Calculated properties

With r2SCAN meta-GGA, we obtain for rhombohedral MgCdO2 (R-3m, No. 166) an atomic volume of 11 Å³ per atom.